Simulation summary

Compound & Symmetry & Case & Method & Result \\
\hline
aluminium tetraoxycarbide & I-4, No. 82 & - & AFQMC & atomisation energy per atom 6.132 eV/atom \\
Ba2 H2 S1 & P-3m1, No. 164 & pressure: 3 GPa & r2SCAN+D3(BJ) & wavenumber of the lowest-lying optical phonon at the Brillouin zone centre (negative if imaginary) 78.72 cm-1; ⟨ε_∞⟩ 4.059; static refractive index n(0) averaged over directions 2.015; birefringence n_∥ − n_⊥ relative to the optic axis 0.009 \\
SbBr3 & P-1 & at 2 GPa & evGW0@r2SCAN & theoretical minimum direct band gap 3.110 eV \\
Ag1 Ga2 Sn1 Sr1 & Imm2, No. 44 & - & SevenNet-l3i5 (machine-learned potential) & V/N 24.0 Å^3/atom \\